Calculations on Cr2SiBi (P-1) with r2SCAN+rVV10 yield a ρ of 8.01 g/cm^3, an energy relative to competing phases of 97 meV per atom, a cohesive energy of 3.78 eV per atom and a density of states at the Fermi energy of 0.48 per eV per atom.

With DFT-r2SCAN, we obtain for Mn7C (Cmmm) an enthalpy of formation of 0.0 eV per atom.

Calculations on La4YTi4N10 (I4/mmm) with DFT-r2SCAN yield an enthalpy of formation of -1.7 eV per atom.

With r2SCAN+U, we obtain for CuCrTiO4 (C2/m) a ρ of 4.51 g/cm^3 and an energy relative to competing phases of 57 meV per atom.

Calculations on PaNiAg4 (Cmcm) with DFT-r2SCAN yield a ρ of 11.35 g/cm^3, an energy relative to competing phases of 56 meV per atom, a cohesive energy of 3.80 eV per atom and a density of states at the Fermi energy of 0.64 per eV per atom.

Calculations on Cu2FeAlTe4 (P-4m2) (double counting: fixed, kelvin: 600) with r2SCAN+DMFT at 600 K with a fixed double counting yield a DMFT magnetic-ion character of the band-edge states (lesser of the two edge values, 0 if there is no gap or a broad band defines it) of 0.00 %.

Calculations on Te10S2O11 (Pmn21) (spin-paired calculation) with r2SCAN+rVV10 yield an enthalpy of formation of -0.8 eV per atom.

Calculations on CuZr2O5 (I4/m) with DFT-r2SCAN yield a maximum on-site magnetic moment of 0.60 μ_B, a μ_0M_s of 0.00 T and a FM stabilisation energy against the most favourable competing order of -14 meV per magnetic atom.

Calculations on SrNdCrRuO6 (P21) with DFT-r2SCAN (remark: 4f moments left out) yield a FM stabilisation energy against the most favourable competing order of -58 meV per magnetic atom.

With DFT-r2SCAN, we obtain for CsInO2 (Pbca) a magnetic moment of 0.0 Bohr magnetons per atom.

With DFT-r2SCAN, we obtain for YHfGe2N5 (P-1) a magnetic moment of 0.0 Bohr magnetons per atom.

With DFT-r2SCAN, we obtain for Hf4GaSb3 (R3) a shear modulus μ of 49 GPa and a Young modulus of 129 GPa.

Calculations on CoGaGeO5 (P21/c) with r2SCAN+U yield an enthalpy of formation of -1.7 eV per atom.

Calculations on MnNS (C2/m) with r2SCAN+rVV10 yield an enthalpy of formation of -0.7 eV per atom.

With DFT-r2SCAN, we obtain for MgBe8P6 (P2/c) a shear modulus μ of 69 GPa and a Young modulus of 164 GPa.

With DFT-r2SCAN, we obtain for NaNbO3 (I4/m) a B_0 of 40 GPa. Experimentally, NaNbO3 (Pbcm) has a bulk modulus of 157.5 GPa (298 K).

With DFT-r2SCAN, we obtain for MoGa2As4 (P-6m2) a maximum on-site magnetic moment of 0.64 μ_B, a μ_0M_s of 0.00 T and a FM stabilisation energy against the most favourable competing order of -11 meV per magnetic atom.

Calculations on MnRuF5 (P-1) with r2SCAN+U yield an enthalpy of formation of -2.3 eV per atom.

With DFT-r2SCAN, we obtain for calcite-type BaCO3 a high-frequency dielectric constant ε_∞ (r2SCAN) of 2.55.

With DFT-r2SCAN, we obtain for CoVWN4 (P-4m2) a magnetic moment of 0.0 Bohr magnetons per atom.

Calculations on Fe6H (P-4m2) with DFT-r2SCAN yield a magnetic moment of 2.2 Bohr magnetons per atom.

Calculations on GdGaO2 (P21/m) with DFT-r2SCAN yield a ρ of 6.67 g/cm^3, an energy relative to competing phases of 243 meV per atom, a cohesive energy of 5.68 eV per atom and a density of states at the Fermi energy of 0.05 per eV per atom.

Calculations on AlSnN (P3m1) with r2SCAN+rVV10 yield a ρ of 5.59 g/cm^3, an energy relative to competing phases of 156 meV per atom, a cohesive energy of 4.97 eV per atom and a density of states at the Fermi energy of 0.20 per eV per atom.

Calculations on Cu2ZnMnIn2O6 (Pm) with r2SCAN+U yield a maximum on-site magnetic moment of 4.12 μ_B, a μ_0M_s of 0.00 T and a FM stabilisation energy against the most favourable competing order of -16 meV per magnetic atom.

With DFT-HSE06, we obtain for La3Ga2P (Cmmm) a computed E_gap of 0.0 eV.

With DFT-r2SCAN, we obtain for Mn4Co3Ge (P-6m2) a maximum on-site magnetic moment of 3.94 μ_B, a μ_0M_s of 1.28 T, a magnitude of the spin polarisation P at the Fermi energy of 15 % and a FM stabilisation energy against the most favourable competing order of -109 meV per magnetic atom.

Calculations on LiMnCoSb (F-43m) with DFT-r2SCAN yield a ρ of 7.34 g/cm^3, a cohesive energy of 3.22 eV per atom and a density of states at the Fermi energy of 0.261 per eV per atom.

Calculations on the (11-2) surface of Na5LiB6O12 (C2) with DFT-r2SCAN yield a surface energy per unit area of 0.3 J/m2.

Calculations on the (211) surface plane of cubic perovskite SrCoO3 (Pm-3m) with DFT-r2SCAN yield a work function of 5.7 eV.

With r2SCAN+rVV10, we obtain for Mn3ZrS5 (Cmcm) an atomic volume of 18 Å³ per atom.

With r2SCAN+rVV10, we obtain for CoTa2S6 (P21/m) a ρ of 6.05 g/cm^3, an energy relative to competing phases of 16 meV per atom, a cohesive energy of 5.42 eV per atom and a density of states at the Fermi energy of 0.32 per eV per atom.

With DFT-r2SCAN, we obtain for K2CuMn2(SH)S3 (Aem2) a ρ of 3.06 g/cm^3, an energy relative to competing phases of 40 meV per atom and a cohesive energy of 3.60 eV per atom.